- CdSnF6 (space group R-3): HSE06@PBE calculated band gap 5.91 eV
- O4 Si1 Zr1 (space group P6₃mc): HSE06@PBE calculated band gap 6.49 eV; vs measured: O4 Si1 Zr1 (phase not stated): band gap = 6.5 eV